formula; symmetry; case; method; remark; result
SiHN(C(CH3)(NCH3))(CH3)* → Me-amd* + SiH* step on NiSi(010) (Ni/Si termination, axes b < a < c); -; Me-amd: N,N'-dimethylacetamidinate; optB88-vdW//rev-vdW-DF2; not checked against measurements; reaction energy relative to isolated adsorbed species, without coadsorbate interactions -0.55 eV
wurtzite aluminum nitride; -; N vacancy neighboring substitutional Mg on the Al site, charge -1, spin 1/2, about Cs symmetry, nucleus: N with 3 Al at 1.85 Å and 1 Mg at 2.07 Å, 4.87 Å from the atom with the most spin; HSE06; -; site-projected net spin of p character (PAW sphere) 0.003 electrons
the gas-phase protolysis TiFI3 + HI → TiI4 + HF; -; -; transition-state theory with Eckart tunneling on PBE0-D3(BJ)//ωB97X-D3(BJ); the same calculation in ωB97M-V missed its lab check on rates; "log10 k at 100 °C (high-pressure limit, k in cm³ molecule⁻¹ s⁻¹) -21.9; log10 k at 200 °C (high-pressure limit, k in cm³ molecule⁻¹ s⁻¹) -20.2; log10 k at 300 °C (high-pressure limit, k in cm³ molecule⁻¹ s⁻¹) -19.0; log10 k at 400 °C (high-pressure limit, k in cm³ molecule⁻¹ s⁻¹) -18.2"
amorphous oxide with a metal composition of In:Ga:Zn = 2:1:2; -; "O atom (bonded to 1 In, 1 Ga and 1 Zn; to 1 Ga and 2 Zn without the defect; 2.45 Å from the defect) at interstitial H (charge +1; as a hydroxyl; nearest metals Ga at 2.5 Å, Ga at 2.5 Å, Zn at 2.6 Å, In at 2.7 Å and In at 2.7 Å)"; LAK on r2SCAN geometries; "such values missed their lab check; a learned potential made the glass; includes a lasting rearrangement of the glass"; ¹⁷O quadrupolar coupling constant C_Q 4.14 MHz
layered hexagonal (held flat) Al0.67Sc0.33N with C on 4.17% of the anion sites and O on 4.17% of the anion sites; -; stress-free, one quasi-random Al32Sc16C2N44O2 cell; r2SCAN+rVV10; -; "unit-cell volume per cation site 21.95 Å3; axial ratio c/a 1.264"
gold segregated at the Mo(110)∥Ru(0001) coincidence interface; -; solute coverage 1 atom per 1.05 nm², 15:16 coincidence cell, 24.7° rotation, Ru strained 3% and 0.9%; r2SCAN; "not checked against measurements; an idealized interface, with no sites tried inside the Ru"; solute segregation energy to the lowest-energy site from a substitutional site in bulk Mo (negative if bound) -0.74 eV
Ni(iPr-amd)2 adsorbed on Al/Ni-terminated NiAl(110) precovered with 21.9 Ni per nm²; -; 1.64 nm² cell, iPr-amd: N,N'-diisopropylacetamidinate; rev-vdW-DF2; -; "net adsorbate charge (Bader partitioning of the electron density) -0.39 e; work function shift upon adsorption -1.67 eV"
Mo(321) (stepped surface) with Nb on one top-plane Mo site; -; -; rev-vdW-DF2; this method missed its lab check on pure metals; "substitution energy of Nb for Mo relative to bulk Nb and bulk Mo -0.44 eV; impurity segregation energy, E(this site) − E(same site type 4.0 Å deep) -0.08 eV"
transition state 2 in the aqueous-phase scission of the Ge-Ge bond of Ge(OH)2F-GeH3, a cluster model of Ge, by the OH⁻ anion; -; "3 further explicit waters, etchant at 1 mol/L, associative path; at this point: Ge-Ge breaks"; ωB97M-V/SMD//B3LYP-D4; -; "Ge-Ge WBO (bond to leaving group) 0.13; IAO partial charge of the central Ge 1.78 e; net atomic charge of the leaving Ge from IAO population analysis -0.34 e"
β-Si3N4(0001) with 6.0 Si-H and 6.0 NH per nm²; -; one impact of a neutral 25 eV Ar atom, incident along the normal, on a line that passes 0.10 Å from H 0.6 Å above the top and 0.53 Å from N 0.2 Å below the top, slab at 0 K, depths below the host's highest atom, negative above it; r2SCAN molecular dynamics; one trajectory, not a mean; "depth of the incident particle at 1.2 fs -3.58 Å; depth of the incident particle at 7.1 fs -2.93 Å; depth of the incident particle at 13 fs -2.29 Å; depth of the incident particle at 19.8 fs -1.59 Å; depth of the incident particle at 26.2 fs -1.09 Å; depth of the incident particle at 28.6 fs -0.93 Å"
TaN; P-62m; dissolved Na, rich limits set by the pure elements or spontaneous vacancies, ignoring other compounds; PBEsol on r2SCAN geometries; "not checked against measurements; may not be converged with the cell's size; this route is in doubt"; "Ta-rich equilibrium activation enthalpy of interstitial diffusion, with its most stable site as the zero of energy 9.02 eV; N-rich equilibrium activation enthalpy of interstitial diffusion, with its most stable site as the zero of energy 11.70 eV"
IrO2/o-Hf0.5Zr0.5O2/IrO2 stack in short circuit ((001)-oriented Pca2_1 film, O-terminated (100) electrodes); -; 8 cation planes thick, ordered alloy, rutile IrO2 strained to fit the film, abrupt single-domain model, polarization counted from cubic fluorite, with 1/2 O removed for each outermost cation at its top interface, polarized away from the top interface; r2SCAN+rVV10; "not checked against measurements; the reference film became distorted at an interface"; top-interface n-type SBH change from its stoichiometric value -1.20 eV
wurtzite zinc oxide; P63mc, hexagonal; substitutional Na on the Zn site neighboring substitutional Al on the Zn site, charge 0, C1 symmetry, local vibrational mode: the 5th highest of 7, in a phonon gap; r2SCAN; -; vibration angle of the defect's Al atom with respect to the c-axis 71 degrees
adsorbate-free Ta(110) surface; -; ordered monolayer of the carboxylic acid C12H24O2 (R-COOH → RCOO* + ½ H2, R = undecyl), molecular coverage 3.72 nm⁻², 2 per periodic cell; rev-vdW-DF2; "this kind of calculation missed its lab check; a carboxylate has bent over, and binds through its carbon too"; ML thickness (top atom of uncoated substrate to top atom of film, leaving out H) 11.4 Å
germanium dangling bond with three silicon neighbors near the interface between SiO2 and relaxed Si0.75Ge0.25(001); -; 0.5 Å into the Si0.75Ge0.25 from interface 2, total charge 0, reaction: Ge• + H2O → Ge-OH + H; r2SCAN + transition-state theory with a kT/h prefactor; "one path at one site in one model; the released atom ends up bonded, not free; the reactants have a lower arrangement; not checked against measurements"; "decadic logarithm of the forward rate constant in 1/s, corrected for zero-point energy, at 125 °C 3.6; decadic logarithm of the forward rate constant in 1/s, corrected for zero-point energy, at 400 °C 7.6"
gas-phase conversion of SiBr3OH to SiBr2(OH)2 via protonolysis by H2O with release of HBr; -; -; r2SCAN-D4//ωB97X-D3(BJ); "the same calculation in ωB97M-V missed its lab check on activation energies; part of the path wasn't followed, so the barrier may be higher"; H(TS) − H(separated reactants) at 298 K on the singlet (S = 0) surface 46.8 kJ/mol
ferroelectric Pca2_1 HfO2(111) film sandwiched between Ru(0001) electrodes under short-circuit conditions; -; 6 cation planes thick, hcp Ru strained to fit the film, abrupt single-domain model, polarization counted from cubic fluorite, with 1 O added for each outermost cation at its top interface, polarized toward the top interface; TASK on r2SCAN+rVV10 geometries; the same calculation in HSE06 missed its lab check; "electron SBH at the interface on the tail side of the polarization vector 2.66 eV; Φn (P pointing toward the interface) 3.67 eV; hole injection barrier at the electrode from which the polarization points away 3.18 eV; hole Schottky barrier height with polarization pointing toward the interface 2.16 eV"
AlP (F-43m) at a substitutional Cd doping level of 3.8×10²⁰ cm⁻³ (Al-site dopant fraction x = 1.56%); -; periodic neutral impurities, r2SCAN lattice of the undoped host, spin-orbit coupling neglected; r2SCAN; "not checked against measurements; its carriers are neither clearly free nor bound"; "normalized valence-band group velocity (to the undoped band), corrected for dopant-superlattice folding, at the one-hole-per-dopant level 0.78; retained spectral weight of the unfolded valence band at the energy corresponding to one hole per dopant 55 %; percentage of valence-band character on Cd at the hole Fermi level for one hole per dopant 7.1 %; pristine-crystal projected weight of the VB on the substituted atom at the level one hole per dopant would reach 0.3 %"
VO2(C2H5NO2)2(H2O)⁺ (aq); -; "trigonal bipyramidal, singlet, ligand bound by 2 carboxyl O, protonated at amine N ×2; ligand, in any protonation state: glycinate"; B3LYP-D4/C-PCM with 12 explicit outer waters; -; "average V–O(carboxyl) bond length 1.997 Å; average V=O bond length 1.615 Å; average V–OH₂ bond length 2.052 Å; number of hydrogen bonds donated to outer-sphere water molecules 5; number of solute–outer water hydrogen bonds with the solute as acceptor 5"
m-hafnium oxide; -; substitutional W on the Hf site neighboring substitutional Lu on the Hf site, charge -1, spin 1, about C1 symmetry, nucleus: W with 7 O at 1.99 to 2.19 Å, part of the defect and with the most spin; r2SCAN on HSE06 geometries; -; site spin magnetisation (Voronoi-cell integration) 1.462 electrons
zinc-blende gallium arsenide; F-43m, cubic; interstitial H neighboring substitutional Mg on the Ga site, spin magnetic moments of 1 and 0 μB in charge states -1 and -2, respectively, metastable in charge state -1; HISS; "one charge is never the lowest (negative U); the pair isn't bound at some charges; from an extrapolated curve; such values missed their lab check"; "E_rel (q = -1, from the q = -2 geometry) 0.20 eV; SHR in charge state -1, from the geometry of charge state -2 16"
cubic yttrium oxide; Ia-3, cubic; substitutional Cu on the Y site, Y site in a shell of 6 O, mean radius 2.28 Å, charge states 0 and -1 with net moments of 2 μB and 1 μB respectively, the 0 state being metastable; HISS; such barriers missed their lab check, and real ones can be far lower; "classical electron capture barrier at charge 0 from the configuration coordinate diagram 2.10 eV; Marcus barrier for conduction-band electron capture by the 0 charge state 2.07 eV"
nitrided SiO2 film on the Si(001) substrate; -; "Si dangling bond (backed by three O) with P in place of the Si (charge 0; 5.9 Å into the amorphous SiO2 from the interface; nearest its centre are P at 0.0 Å, O at 1.6 Å and O at 1.6 Å) in a stack"; PBEsol on HSE06 geometries; "atoms' shifts narrowly missed their lab check; one small model of the interface"; "defect-induced O 1s core-level binding energy shift (initial-state approximation, single atom at 3.4 Å from the defect centre, lower-valued of 2 groups there) -0.03 eV; defect-induced O 1s core-level binding energy shift (initial-state approximation, single atom at 3.4 Å from the defect centre, higher-valued of 2 groups there) 0.03 eV; defect-induced O 1s core-level binding energy shift (initial-state approximation, single atom at 3.5 Å from the defect centre, lower-valued of 2 groups there) -0.03 eV; defect-induced O 1s core-level binding energy shift (initial-state approximation, single atom at 3.5 Å from the defect centre, higher-valued of 2 groups there) 0.03 eV; defect-induced O 1s core-level binding energy shift (initial-state approximation, single atom at 3.6 Å from the defect centre, lower-valued of 2 groups there) -0.06 eV; defect-induced O 1s core-level binding energy shift (initial-state approximation, single atom at 3.6 Å from the defect centre, higher-valued of 2 groups there) 0.01 eV"
Ru(0001)/w-Al0.67Sc0.33N(0001)/Ru(0001) junction in short circuit; -; 8 cation planes thick, ordered alloy with zigzag chains of the rarer cation, hcp Ru strained to fit the film, abrupt single-domain model, with 1/3 N added for each outermost cation at its top interface, polarized toward the top interface; PBEsol on r2SCAN+rVV10 geometries; not checked against measurements; out-of-plane electric field in the film (negative when opposite to the polarization) 2.8 MV/cm